First-principles data

- tetragonal ordered HgS0.5Se0.5 (#122), neutral native Hg interstitial (Hg_i), 32-atom supercell, referenced to the pure elements: vdW-DF2 (remark: doubtful: it includes the strain energy of another functional's geometry) defect formation enthalpy ΔHf 2.28 eV